{"formula": "L12 LaPd3", "xc": "GGA-PBE", "density [g/cm³]": 10.05, "energy above competing phases [meV/atom]": -64, "cohesive energy [eV/atom]": 4.64, "states at Fermi level [per eV per atom]": 0.25}